{"formula": "ferroelectric orthorhombic HfO₂", "case": "C-on-O substitution, O site surrounded by 4 Hf atoms averaging 2.18 Å away, m_tot(q = +2) = 0 μB, m_tot(q = +1) = 1 μB, q = +1 not in its ground-state configuration", "xc": "DD-r2SCAN", "remark": "it has rearranged away from the named sites; such values missed their lab check", "vertical emission energy if radiative (electron capture at charge +2) [eV]": 0.79, "vertical photoionization energy (electron release from charge +1) [eV]": 3.20, "vertical emission energy if radiative (hole capture at charge +1) [eV]": 3.68, "vertical photoionization energy (hole release from charge +2) [eV]": 6.08}
{"formula": "rutile TiO₂", "case": "Os-on-Ti substitution, N↑ − N↓ equivalent to 3 μB at q = +1 and 2 μB at q = 0", "xc": "HSE06", "remark": "depends on the cell's size; such energies were too low in their lab check", "vertical emission energy if radiative (electron capture at charge +1) [eV]": 0.23, "vertical photoionization energy (electron release from charge 0) [eV]": 2.03}
{"formula": "GaP", "case": "Mo-on-Ga substitution, N↑ − N↓ equivalent to 2 μB at q = +1 and 1 μB at q = 0", "xc": "DD-r2SCAN", "remark": "such values missed their lab check", "vertical emission energy if radiative (electron capture at charge +1) [eV]": 1.24, "vertical photoionization energy (electron release from charge 0) [eV]": 1.42, "vertical emission energy if radiative (hole capture at charge 0) [eV]": 0.93, "vertical photoionization energy (hole release from charge +1) [eV]": 1.11}
{"formula": "4H-SiC", "case": "B-on-C substitution next to a Mg-on-Si substitution, carbon and silicon sites both quasi-cubic, net magnetic moments of 0 and 1 μB for charge states -1 and -2 respectively, charge state -1 in a metastable configuration", "xc": "r²SCAN", "remark": "such energies were too low in their lab check", "vertical emission energy if radiative (electron capture at charge -1) [eV]": 0.83, "vertical photoionization energy (electron release from charge -2) [eV]": 1.55, "vertical emission energy if radiative (hole capture at charge -2) [eV]": 1.06, "vertical photoionization energy (hole release from charge -1) [eV]": 1.78}
{"formula": "monoclinic ZrO₂", "case": "Cd-on-Zr substitution, N↑ − N↓ equivalent to 2 μB at q = +2 and 1 μB at q = +1", "xc": "DD-r2SCAN", "remark": "the same atoms are lower as another defect; such values missed their lab check", "vertical emission energy if radiative (electron capture at charge +2) [eV]": 3.98}
{"formula": "InP", "case": "In-on-P antisite defect, N↑ − N↓ equivalent to 2 μB at q = +2 and 3 μB at q = +1", "xc": "DD-r2SCAN", "remark": "the spin is unsure; such values missed their lab check", "vertical emission energy if radiative (electron capture at charge +2) [eV]": 0.87, "vertical photoionization energy (hole release from charge +2) [eV]": 0.61}
{"formula": "beta-Si₃N₄", "case": "Ge-on-Si substitution next to a Hf-on-Si substitution, overall spin moment 1 μB when the defect charge is -1, 0 μB when it is -2, metastable arrangement when it is -1", "xc": "HISS", "remark": "it has rearranged away from the named sites; one charge is never the lowest (negative U); such values missed their lab check", "vertical emission energy if radiative (electron capture at charge -1) [eV]": 1.58, "vertical photoionization energy (electron release from charge -2) [eV]": 4.71, "vertical emission energy if radiative (hole capture at charge -2) [eV]": 1.92, "vertical photoionization energy (hole release from charge -1) [eV]": 5.04}
{"formula": "alpha-quartz SiO₂", "sg": "P3₂21", "case": "Hf-on-Si substitution next to a F interstitial defect, overall spin moment 1 μB when the defect charge is 0, 0 μB when it is -1, metastable arrangement when it is 0", "xc": "HISS", "remark": "such values missed their lab check", "vertical emission energy if radiative (electron capture at charge 0) [eV]": 4.38, "vertical photoionization energy (electron release from charge -1) [eV]": 8.40, "vertical emission energy if radiative (hole capture at charge -1) [eV]": 0.57, "vertical photoionization energy (hole release from charge 0) [eV]": 4.59}
{"formula": "cubic Y2O3", "sg": "Ia-3", "case": "Mn on Y's site, on the Y site with 6 O neighbours at a mean 2.28 Å, net spin 3 μB at charge +1 and 4 μB at charge 0", "xc": "DD-r2SCAN", "remark": "such values missed their lab check", "vertical emission energy if radiative (electron capture at charge +1) [eV]": 2.73, "vertical photoionization energy (electron release from charge 0) [eV]": 5.94}
{"formula": "Si", "case": "substitutional Ge next to substitutional Se, N↑ − N↓ equivalent to 0 μB at q = +2 and 1 μB at q = +1", "xc": "r²SCAN", "remark": "such energies were too low in their lab check", "vertical emission energy if radiative (electron capture at charge +2) [eV]": 0.51, "vertical photoionization energy (electron release from charge +1) [eV]": 0.56, "vertical emission energy if radiative (hole capture at charge +1) [eV]": 0.21, "vertical photoionization energy (hole release from charge +2) [eV]": 0.26}
{"formula": "hexagonal La2O3", "sg": "P-3m1", "case": "C on O's site, net spin 0 μB at charge +6 and 1 μB at charge +5, in a metastable form at charge +5", "xc": "HISS", "remark": "it has rearranged away from the named sites; one charge is never the lowest (negative U); an unsure charge correction; such values missed their lab check", "vertical emission energy if radiative (electron capture at charge +6) [eV]": 1.03, "vertical photoionization energy (electron release from charge +5) [eV]": 3.47}
{"formula": "InGaZnO₄", "sg": "P2/m", "case": "Al-on-Ga substitution next to a Li-on-Zn substitution, cation-ordered cell, M = 2 μB at charge +1, M = 1 μB at charge 0", "xc": "DD-r2SCAN", "remark": "the pair isn't bound at some charges; such values missed their lab check", "vertical emission energy if radiative (electron capture at charge +1) [eV]": 1.86, "vertical photoionization energy (hole release from charge +1) [eV]": 2.22}
{"formula": "GaN", "case": "Ca-on-Ga substitution next to a Cd-on-Ga substitution, overall spin moment 1 μB when the defect charge is -1, 0 μB when it is -2, metastable arrangement when it is -2", "xc": "HISS", "remark": "the pair isn't bound at some charges; such values missed their lab check", "vertical emission energy if radiative (electron capture at charge -1) [eV]": 1.66, "vertical photoionization energy (electron release from charge -2) [eV]": 2.96, "vertical emission energy if radiative (hole capture at charge -2) [eV]": 1.10, "vertical photoionization energy (hole release from charge -1) [eV]": 2.40}
{"formula": "wurtzite AlN", "sg": "P63mc", "case": "Al on N's site, net spin 1 μB at charge +3 and 0 μB at charge +2, in a metastable form at charge +2", "xc": "DD-r2SCAN", "remark": "one charge is never the lowest (negative U); a lower electronic state was found; such values missed their lab check", "vertical emission energy if radiative (electron capture at charge +3) [eV]": 2.65, "vertical photoionization energy (electron release from charge +2) [eV]": 4.41, "vertical emission energy if radiative (hole capture at charge +2) [eV]": 2.23, "vertical photoionization energy (hole release from charge +3) [eV]": 4.00}
{"formula": "zinc-blende GaAs", "sg": "F-43m", "case": "As on Ga's site next to a vacancy of Ga, net spin 1 μB at charge 0 and 0 μB at charge -1", "xc": "DD-r2SCAN", "remark": "such values missed their lab check", "vertical emission energy if radiative (electron capture at charge 0) [eV]": 0.78, "vertical photoionization energy (hole release from charge 0) [eV]": 0.56}
{"formula": "C", "sg": "Fd3̄m", "case": "C self-interstitial, N↑ − N↓ equivalent to 1 μB at q = +1 and 0 μB at q = 0", "xc": "r²SCAN", "remark": "the spin is unsure; may be a broken-symmetry spin state; such energies were too low in their lab check", "vertical emission energy if radiative (electron capture at charge +1) [eV]": 3.62, "vertical photoionization energy (electron release from charge 0) [eV]": 3.94, "vertical emission energy if radiative (hole capture at charge 0) [eV]": 0.42, "vertical photoionization energy (hole release from charge +1) [eV]": 0.74}
{"formula": "MgO", "case": "Pt-on-Mg substitution, N↑ − N↓ equivalent to 1 μB at q = +1 and 2 μB at q = 0", "xc": "HSE06", "remark": "a lower electronic state was found; such energies were too low in their lab check", "vertical emission energy if radiative (electron capture at charge +1) [eV]": 1.47, "vertical photoionization energy (electron release from charge 0) [eV]": 4.83, "vertical emission energy if radiative (hole capture at charge 0) [eV]": 1.71, "vertical photoionization energy (hole release from charge +1) [eV]": 5.07}
{"formula": "argutite (GeO₂)", "case": "missing Ge atom, N↑ − N↓ equivalent to 2 μB at q = -2 and 1 μB at q = -3", "xc": "DD-r2SCAN", "remark": "such values missed their lab check", "vertical emission energy if radiative (electron capture at charge -2) [eV]": 0.85, "vertical photoionization energy (electron release from charge -3) [eV]": 3.86, "vertical emission energy if radiative (hole capture at charge -3) [eV]": 1.14, "vertical photoionization energy (hole release from charge -2) [eV]": 4.15}
{"formula": "cubic In₂O₃", "case": "N-on-O substitution, N↑ − N↓ equivalent to 1 μB at q = +2 and 0 μB at q = +1", "xc": "DD-r2SCAN", "remark": "one charge is never the lowest (negative U); the host also self-traps holes; such values missed their lab check", "vertical emission energy if radiative (hole capture at charge +1) [eV]": 0.77, "vertical photoionization energy (hole release from charge +2) [eV]": 3.50}
{"formula": "HfZrO₄", "sg": "Pc", "case": "missing O atom next to a missing O atom, on the O site with 2 Hf + 2 Zr neighbours at a mean 2.19 Å and the O site with 2 Hf + 2 Zr neighbours at a mean 2.19 Å, net spin 1 μB at charge +1 and 0 μB at charge 0, metastable configuration at charge +1", "xc": "DD-r2SCAN", "remark": "the host also self-traps holes; such values missed their lab check", "vertical emission energy if radiative (hole capture at charge 0) [eV]": 3.55, "vertical photoionization energy (hole release from charge +1) [eV]": 5.13}